Simulation summary

[r²SCAN+rVV10 shifted to the HSE06 gap] Rb2Hg3Te2 in C2/m: calculated energy difference ΔE (absorption onset minus band gap) = 0.17 eV, optical absorption edge at 10 μm⁻¹ (direct transitions only) = 1.49 eV, direct optical absorption coefficient α at λ = 589 nm = 24 per μm, ideal solar cell efficiency for a 0.5 μm thick absorber with direct absorption only = 19.3 %